{"compound": "a-InGaZnO4 (low density, 5.24 g/cc)", "system": "O atom (of a hydroxyl; neighbours Ga at 1.87 Å (which has 4 O), Zn at 2.01 Å (5 O); H at 0.968 Å; 0.97 Å from the defect) at interstitial H (charge -1; as a hydroxyl; nearest metals Ga at 2.4 Å, Zn at 2.5 Å, Ga at 2.6 Å, Zn at 2.6 Å and Zn at 3.0 Å)", "method": "LAK ΔSCF on r²SCAN geometries", "remark": "a learned potential made the glass; metals trap two of the electrons, and in HSE06 such forms are almost never as stable as charge +1; includes a lasting rearrangement of the glass; without the cell's charged background, about 0.2 eV higher per unit of positive charge", "O 1s BE shift vs. mean O BE of the defect-free film [eV]": 1.10}
{"compound": "amorphous In-Zn mixed oxide with a molar In-to-Zn ratio of 1:3", "system": "O atom (of a hydroxyl; neighbours Zn at 2.12 Å (which has 5 O), Zn at 2.14 Å (4 O), In at 2.25 Å (5 O); H at 0.972 Å; 0.97 Å from the defect) at an O vacancy holding two H (charge +2; as one H on metal and a hydroxyl; the missing O was bonded to 1 In and 3 Zn; nearest metals Zn at 2.0 Å, Zn at 2.3 Å, Zn at 2.4 Å, In at 2.4 Å and Zn at 3.2 Å)", "method": "HSE06 ΔSCF on r²SCAN geometries", "remark": "a learned potential made the glass; without the cell's charged background, about 0.2 eV higher per unit of positive charge", "O 1s BE shift vs. mean O BE of the defect-free film [eV]": 1.60}
{"compound": "p(2×1)-O/Mo(110) (0.5 ML, threefold hollow)", "system": "O atom (bonded to C, and to Mo of the surface) of intact adsorbed tricarbonyl(2,3-dimethylbutadiene)ruthenium, coverage 0.89 per nm²", "method": "PBEsol ΔSCF on r²SCAN+rVV10 geometries", "remark": "not checked against measurements; at best metastable, as a reacted form is lower", "O 1s core-electron binding energy shift (ΔCEBE) relative to O attached to C in an isolated Ru(dmbd)(CO)3 molecule, after adding the adsorbate-free slab's work function [eV]": -3.14}
{"compound": "orthorhombic Hf0.5Zr0.5O2(100) slab supported on non-crystalline SiO2", "system": "O atom (bonded to 1 Si at 1.62 Å and 1 Zr at 2.06 Å with an angle of 120°; 2.5 Å from the defect's centre; 0.5 Å into the amorphous SiO2 from the interface) at an O vacancy (charge 0; 1.8 Å into the orthorhombic Hf0.5Zr0.5O2 from the interface) in a stack", "method": "PBEsol ΔSCF on HSE06 geometries", "remark": "atoms' shifts narrowly missed their lab check; one small model of the interface; the alloy is an ordered stand-in; includes this model's interface dipole", "core-level O 1s binding-energy shift (relative to the mean line inside the orthorhombic Hf0.5Zr0.5O2 without the defect) [eV]": -0.46, "initial-state part of the O 1s shift (relative to the mean line inside the orthorhombic Hf0.5Zr0.5O2 without the defect) [eV]": -0.90, "final-state term of ΔEB(O 1s) relative to the mean EB inside defect-free orthorhombic Hf0.5Zr0.5O2 [eV]": 0.44}
{"compound": "amorphous In-Zn mixed oxide with a molar In-to-Zn ratio of 2:1", "system": "O atom (neighbours In at 2.08 Å (which has 6 O), In at 2.10 Å (5 O), In at 2.23 Å (3 O); 2.43 Å from the defect) at an O vacancy holding one H (charge -1; as H on metal; the missing O was bonded to 3 In; nearest metals In at 1.5 Å, In at 2.1 Å, In at 2.4 Å, Zn at 2.4 Å and In at 3.6 Å)", "method": "HSE06 ΔSCF on r²SCAN geometries", "remark": "not checked against measurements; a learned potential made the glass; it may ionize in a larger cell; metals trap two of the electrons, and in HSE06 such forms are almost never as stable as charge +1; includes a lasting rearrangement of the glass; without the cell's charged background, about 0.2 eV higher per unit of positive charge", "O 1s BE shift vs. mean O BE of the defect-free film [eV]": -0.68}
{"compound": "amorphous HfO2 bearing 6.7 OH groups per square nanometer", "system": "O atom (bonded to C, and to Hf of the surface) of intact adsorbed benzaldehyde, coverage 0.84 per nm²", "method": "HSE06 ΔSCF on r²SCAN+rVV10 geometries", "remark": "not checked against measurements; one small patch, and a learned potential made the glass", "core-level O 1s binding-energy shift (relative to O bonded to C in gaseous benzaldehyde) [eV]": -0.28}
{"compound": "amorphous In-Ga-Zn oxide (In:Ga:Zn = 4:2:3)", "system": "O atom (neighbours Zn at 1.90 Å (which has 4 O), In at 2.13 Å (5 O), In at 2.15 Å (6 O); 2.57 Å from the defect) at interstitial H (charge -1; as H on metal; nearest metals Zn at 1.6 Å, In at 2.1 Å, In at 2.9 Å, In at 3.0 Å and In at 3.1 Å)", "method": "LAK ΔSCF on r²SCAN geometries", "remark": "not checked against measurements; a learned potential made the glass; usually not the lowest form at this charge; without the cell's charged background, about 0.2 eV higher per unit of positive charge", "O 1s BE shift vs. mean O BE of the defect-free film [eV]": -0.94}
{"compound": "a-InGaZnO (In:Ga:Zn = 2:1:2)", "system": "O atom (neighbours Zn at 2.03 Å (which has 4 O), In at 2.09 Å (5 O), In at 2.12 Å (5 O), In at 2.34 Å (6 O); 2.43 Å from the defect) at an O vacancy (charge +2; the missing O was bonded to 2 In and 2 Zn; nearest metals In at 2.4 Å, Zn at 2.7 Å, In at 2.8 Å, Zn at 3.2 Å and In at 3.6 Å)", "method": "r²SCAN ΔSCF", "remark": "not checked against measurements; a learned potential made the glass; includes a lasting rearrangement of the glass; without the cell's charged background, about 0.2 eV higher per unit of positive charge", "O 1s BE shift vs. mean O BE of the defect-free film [eV]": 0.54}
{"compound": "bilayer of a-Al2O3 on top of a-InGaZn4O7", "system": "O atom (bonded to 1 H at 0.97 Å and 2 Al at 1.83 to 1.91 Å; bonded to the added H; 2.6 Å into the amorphous Al2O3 from the interface) at an O vacancy with added 2 H (charge +2; 1.2 Å into the amorphous Al2O3 from the interface) in a stack", "method": "r²SCAN ΔSCF on HSE06 geometries", "remark": "atoms' shifts narrowly missed their lab check; one small model of the interface; includes a wider rearrangement of the stack", "EB(O 1s, with defect) − EB(O 1s, same atom without defect) [eV]": 2.43}
{"compound": "bare Si(100), with buckled dimers (p(2×2))", "system": "O atom (in Cl2OW; bonded to W, and to Si of the surface) of reacted WOCl4 (split into Cl2OW (on Si) and 2 × Cl (on Si)), coverage 0.85 per nm²", "method": "HSE06 ΔSCF on r²SCAN+rVV10 geometries", "remark": "not checked against measurements; other products may be lower; less sure, as electrons probably drifted into a level that the hole pulls down", "O 1s core-level shift (CLS) from the line of O bound to W in gas-phase WOCl4 [eV]": -2.39}
{"compound": "hexagonal La2O3", "space_group": "P-3m1", "system": "N on O's site next to a vacancy of La, charge +2, on the O site with 4 La at 2.37 to 2.45 Å, atom: O with 3 La at 2.28 to 2.32 Å, 2.5 Å from the defect", "method": "r²SCAN ΔSCF", "remark": "such values missed their lab check", "ΔEB(O 1s) relative to the same site in the perfect lattice [eV]": -0.30, "O 1s core-level binding energy shift relative to the average over O sites in the perfect crystal [eV]": -0.17, "initial-state O 1s binding-energy shift with respect to the corresponding site in the pristine crystal [eV]": -0.27, "final-state relaxation contribution to the O 1s BE shift from the perfect-lattice value at the same site [eV]": -0.03}
{"compound": "clean MgO(100)", "system": "O atom (in C5H7O2; bonded to C, and to Mg of the surface; accepting an H bond from O; one of 2 alike) of reacted acetylacetone (enol) (split into C5H7O2 (on Mg) and H (on O)), coverage 0.71 per nm²", "method": "PBEsol ΔSCF on r²SCAN+rVV10 geometries", "remark": "not checked against measurements; other products may be lower", "O 1s BE shift (ref. C-bonded O in Hacac gas) [eV]": -1.76}
{"compound": "amorphous In-Zn oxide (In:Zn = 1:1)", "system": "O atom (neighbours Zn at 1.96 Å (which has 4 O), Zn at 1.98 Å (4 O), In at 2.17 Å (5 O), In at 2.35 Å (6 O); 2.43 Å from the defect) at interstitial H (charge -1; as H on metal; nearest metals Zn at 1.6 Å, In at 1.9 Å, Zn at 2.4 Å, Zn at 2.7 Å and In at 2.8 Å)", "method": "r²SCAN ΔSCF", "remark": "not checked against measurements; a learned potential made the glass; usually not the lowest form at this charge; without the cell's charged background, about 0.2 eV higher per unit of positive charge", "O 1s BE shift vs. mean O BE of the defect-free film [eV]": -0.13}
{"compound": "a-InGaZnO (In:Ga:Zn = 1:3:2)", "system": "O atom (of a hydroxyl; neighbours Zn at 2.00 Å (which has 4 O), Zn at 2.06 Å (4 O), In at 2.26 Å (5 O); H at 1.000 Å; 1.0 Å from the defect) at interstitial H (charge +1; as a hydroxyl; nearest metals Zn at 2.5 Å, In at 2.5 Å, Ga at 2.5 Å, Zn at 2.6 Å and In at 2.7 Å)", "method": "HSE06 ΔSCF on r²SCAN geometries", "remark": "a learned potential made the glass; without the cell's charged background, about 0.2 eV higher per unit of positive charge", "O 1s BE shift vs. mean O BE of the defect-free film [eV]": 1.14}
{"compound": "a-InGaZnO (In:Ga:Zn = 10:1:1)", "system": "O atom (neighbours In at 2.11 Å (which has 5 O), In at 2.23 Å (6 O), In at 2.25 Å (5 O), In at 2.42 Å (5 O); 2.62 Å from the defect) at an O vacancy (charge 0; the missing O was bonded to 3 In; nearest metals In at 1.8 Å, In at 1.8 Å, In at 3.0 Å, In at 3.2 Å and In at 3.5 Å)", "method": "HSE06 ΔSCF on r²SCAN geometries", "remark": "not checked against measurements; a learned potential made the glass", "O 1s BE shift vs. mean O BE of the defect-free film [eV]": -0.19}
{"compound": "bare Ru(0001) slab", "system": "O atom (bonded to C, and to Ru of the surface; one of 3 alike) of intact adsorbed tricarbonyl(2,3-dimethylbutadiene)ruthenium, coverage 0.99 per nm²", "method": "RPBE ΔSCF on r²SCAN+rVV10 geometries", "remark": "not checked against measurements; at best metastable, as a reacted form is lower", "O 1s core-electron binding energy shift (ΔCEBE) relative to O attached to C in an isolated Ru(dmbd)(CO)3 molecule, after adding the adsorbate-free slab's work function [eV]": -3.22}
{"compound": "a-InGaZnO (In:Ga:Zn = 1:1:2)", "system": "O atom (neighbours Zn at 1.87 Å (which has 4 O), Zn at 1.92 Å (4 O), In at 2.12 Å (5 O); 3.22 Å from the defect) at an O vacancy (charge +2; the missing O was bonded to 1 In, 1 Ga and 2 Zn; nearest metals Zn at 2.4 Å, Zn at 2.4 Å, Ga at 2.6 Å, Zn at 3.3 Å and Ga at 3.4 Å)", "method": "HSE06 ΔSCF on r²SCAN geometries", "remark": "not checked against measurements; a learned potential made the glass; includes a lasting rearrangement of the glass; without the cell's charged background, about 0.2 eV higher per unit of positive charge", "O 1s BE shift vs. mean O BE of the defect-free film [eV]": -0.96}
{"compound": "a-InGaZnO (In:Ga:Zn = 5:1:3)", "system": "O atom (of a hydroxyl; neighbours Zn at 2.04 Å (which has 5 O), In at 2.13 Å (6 O), In at 2.47 Å (4 O); H at 0.985 Å; 0.98 Å from the defect) at interstitial H (charge -1; as a hydroxyl; nearest metals Zn at 2.4 Å, In at 2.5 Å, In at 2.6 Å, In at 2.9 Å and In at 3.1 Å)", "method": "LAK ΔSCF on r²SCAN geometries", "remark": "a learned potential made the glass; it may ionize in a larger cell; metals trap two of the electrons, and in HSE06 such forms are almost never as stable as charge +1; includes a lasting rearrangement of the glass; without the cell's charged background, about 0.2 eV higher per unit of positive charge", "O 1s BE shift vs. mean O BE of the defect-free film [eV]": 1.28}
{"compound": "a-InGaZnO (In:Ga:Zn = 5:1:6)", "system": "O atom (of a hydroxyl; neighbours Zn at 2.14 Å (which has 4 O), In at 2.20 Å (6 O), In at 2.40 Å (6 O); H at 1.002 Å; 1.0 Å from the defect) at interstitial H (charge -1; as a hydroxyl; nearest metals In at 2.2 Å, Zn at 2.4 Å, Zn at 2.5 Å, In at 2.5 Å and In at 2.9 Å)", "method": "r²SCAN ΔSCF", "remark": "a learned potential made the glass; metals trap two of the electrons, and in HSE06 such forms are almost never as stable as charge +1; includes a lasting rearrangement of the glass; without the cell's charged background, about 0.2 eV higher per unit of positive charge", "O 1s BE shift vs. mean O BE of the defect-free film [eV]": 1.22}
{"compound": "amorphous Ga2O3", "system": "O atom (neighbours Ga at 1.83 Å (which has 4 O), Ga at 1.92 Å (5 O), Ga at 1.99 Å (3 O); 3.23 Å from the defect) at an O vacancy (charge 0; the missing O was bonded to 3 Ga; nearest metals Ga at 1.6 Å, Ga at 1.6 Å, Ga at 3.0 Å, Ga at 3.1 Å and Ga at 3.8 Å)", "method": "HSE06 ΔSCF on r²SCAN geometries", "remark": "not checked against measurements; a learned potential made the glass", "O 1s BE shift vs. mean O BE of the defect-free film [eV]": 0.32}
{"compound": "monoclinic HfO2(001) between TaN(001) electrodes", "system": "O atom (bonded to 3 Hf at 2.00 to 2.12 Å; 3.4 Å into the monoclinic HfO2(001) from the electrode's outer plane) in a stack", "method": "PBEsol ΔSCF on r²SCAN geometries", "remark": "atoms' shifts narrowly missed their lab check; one small model of the interface; the stack has a lower, rebuilt form; the shift's zero is unsure by a few tenths of an eV", "O 1s binding energy shift relative to the average in monoclinic HfO2(001) at 3 to 5.5 Å from the metal [eV]": -0.36, "initial-state part of ΔEB(O 1s) w.r.t. the mean EB of sites 3–5.5 Å from the metal in monoclinic HfO2(001) [eV]": -0.46, "core-hole screening contribution to the O 1s binding-energy shift, referenced to the mean line in monoclinic HfO2(001) between 3 and 5.5 Å from the metal [eV]": 0.10}
{"compound": "rutile tin(IV) oxide", "space_group": "P4_2/mnm, tetragonal", "system": "Al incorporated on the Sn sublattice complexed with an O vacancy, charge +1, atom: O with 1 Al at 1.77 Å and 2 Sn at 2.05 Å, 1.8 Å from the defect", "method": "r²SCAN ΔSCF", "remark": "such values missed their lab check", "ΔEB(O 1s) relative to the perfect crystal [eV]": 0.26, "initial-state O 1s binding-energy shift with respect to the pristine crystal [eV]": -0.07, "final-state term of the O 1s CLS (referenced to the defect-free bulk) [eV]": 0.33}
{"compound": "clean NiAl(110)", "system": "O atom (bonded to 2 Al and Ni of the surface) of reacted N2O (split into N2 (on Ni) and O (on Al and Ni)), coverage 1.08 per nm²", "method": "RPBE ΔSCF on r²SCAN+rVV10 geometries", "remark": "not checked against measurements; other products may be lower", "O 1s XPS chemical shift referenced to O bonded to N in the free N2O molecule after addition of the adsorbate-free surface's work function [eV]": -7.22}
{"compound": "amorphous In-Ga oxide (In:Ga = 1:5)", "system": "O atom (of a hydroxyl; neighbours Ga at 1.98 Å (which has 5 O), In at 2.29 Å (5 O), In at 2.57 Å (4 O); H at 0.976 Å; 0.98 Å from the defect) at interstitial H (charge -1; as a hydroxyl; nearest metals Ga at 2.6 Å, Ga at 2.6 Å, In at 2.8 Å, Ga at 3.1 Å and Ga at 3.1 Å)", "method": "r²SCAN ΔSCF", "remark": "a learned potential made the glass; metals trap two of the electrons, and in HSE06 such forms are almost never as stable as charge +1; without the cell's charged background, about 0.2 eV higher per unit of positive charge", "O 1s BE shift vs. mean O BE of the defect-free film [eV]": 0.24}